First-principles data

Ba2AuO2Br (space group R-3m); r2SCAN+rVV10; formation energy per atom -2.21 eV per atom
Heusler LiNi$_2$Ge; r2SCAN; formation energy per atom -0.32 eV per atom
LaRhGe$_2$ (space group Cmcm, #63); r2SCAN+rVV10; formation energy per atom -0.94 eV per atom
LaGeBr (space group P-3m1); r2SCAN+rVV10; formation energy per atom -1.48 eV per atom
BeB2 (space group Cmcm); r2SCAN+rVV10; formation energy per atom -0.11 eV per atom; vs expt.: BeB2 (phase not stated): formation enthalpy -15.5 kcal/mol (298 K)
GeSi$_{31}$ (space group I$\bar{4}$3m, #217); r2SCAN; formation energy per atom 0.00 eV per atom
Sr$_2$CuO$_2$Br (space group R$\bar{3}$m, #166); r2SCAN; formation energy per atom -2.28 eV per atom
SrGaSiH (space group P3m1, #156); r2SCAN+rVV10; formation energy per atom -0.53 eV per atom
LiRhAl2 (space group Fm-3m); r2SCAN+rVV10; formation energy per atom -0.72 eV per atom
Ta$_2$OsB$_2$ (space group P4/mnc, #128); r2SCAN+rVV10; formation energy per atom -0.72 eV per atom
Ca$_{15}$CoS$_{16}$ (space group I4/mmm, #139); r2SCAN; formation energy per atom -2.29 eV per atom
Ga$_{27}$GeAs$_{26}$ (space group F$\bar{4}$3m, #216); r2SCAN; formation energy per atom -0.43 eV per atom
Ca15CrS16 (space group I4/mmm); r2SCAN; formation energy per atom -2.34 eV per atom
Ba$_2$CuO$_2$Br (space group R$\bar{3}$m, #166); r2SCAN+rVV10; formation energy per atom -2.28 eV per atom